First-principles data

1. indium cluster (n = 4) on a bare GaN(10-10) substrate, without surface reaction: rev-vdW-DF2 (remark: the same calculation in r2SCAN+rVV10 missed its lab check) energy of the heaped or upright form less the flat-lying form 1.03 eV
2. SiO2 on polar GaN surfaces, Si atom (bonded to 4 O at 1.58 to 1.68 Å; 2.4 Å from the defect's centre; 2.4 Å into the amorphous SiO2 from the interface at the N face (000-1) of GaN) at interstitial H (charge +1; 3.6 Å into the amorphous SiO2 from the interface at the N face (000-1) of GaN) in a stack: PBEsol ΔSCF on HSE06 geometries (remark: atoms' shifts narrowly missed their lab check; one small model of the interface; the frozen core made Si's shifts 12% too large in test molecules) Si 2p XPS peak shift toward higher binding energy from the average position inside the amorphous SiO2 before the defect is introduced 0.61 eV, Si 2p initial-state shift with respect to the average binding energy in the interior of the amorphous SiO2 without the defect 0.92 eV, final-state term in ΔEB(Si 2p), taking the interior mean of the defect-free amorphous SiO2 as zero -0.31 eV